According to PET-OMat-S (machine-learned potential), Cd4Sn4S2Te5Se (P2/m) has a bulk modulus B of 48 GPa. According to MACE-MPA-0 (machine-learned potential), Y3La3Ta2O14 (C2) has a bulk modulus B of 124 GPa.